Calculated properties

Calculations on tetragonal Y2CoGa8 [P4/mmm] with r2SCAN+SOC yield an atomic volume of 17.7 Å^3/atom.
With DFT-PBE, we obtain for Pb2ZrSnO6 [Fm-3m] (remark: doubtful) a harmonic average of the effective mass of holes over crystal directions of 0.781 mₑ.
With DFT-PBE, we obtain for cubic In3GaN4 [P-43m] (remark: doubtful) a Vickers hardness H_V from an empirical formula of 8.715 GPa, an isotropic aggregate V_P of 5.643 km s⁻¹, an aggregate shear-wave velocity V_S of 2.971 km s⁻¹ and a θ_D from elastic constants of 401.7 K.
Calculations on Cs2YAgF6 [Fm-3m] (+4.5% biaxial strain in the (110) plane) with DFT-PBE yield a volumetric mass density of 4.443 g/cm3, a nearest-neighbor distance averaged over all atoms of 2.423 Å, a shortest Ag nearest-neighbour distance of 2.502 Å, a distance from Ag to its farthest first-shell neighbor of 2.712 Å and a (110) out-of-plane strain of -4.628 %.
With DFT-r2SCAN, we obtain for tetragonal Hf2ZrC3 [I4/mmm] (using the Hf2TaC3 cell parameters) a DOS near E_F (about ±0.2 eV) of 0.115 states/eV per atom.
With DFT-PBE, we obtain for cubic Si7C [P-43m] (ε_[001] = +3%, uniaxial) a volumetric mass density of 2.428 g/cm3, a nearest-neighbor distance averaged over all atoms of 2.153 Å, a shortest Si nearest-neighbour distance of 2.035 Å, a distance from Si to its farthest first-shell neighbor of 2.353 Å and an average transverse strain of -0.776 %.
With PBE+D3(BJ), we obtain for trigonal W4S7Se [P3m1] a lowest ω_opt(Γ) (< 0 if imaginary) of 19.68 cm^-1 and an average high-frequency dielectric constant of 11.87.
Calculations on tetragonal HfVO4 [P-4m2] with DFT-PBE yield an atomic volume of 10.4 Å^3/atom.